Simulation summary

crystal; space group; theory; hole mass (along b) [m_e]; hole mass (along c) [m_e]; hole mass (normal to the bc plane) [m_e]
SbPO₂Cl₆; No. 14; r²SCAN+rVV10; 3.6; 5.5; 42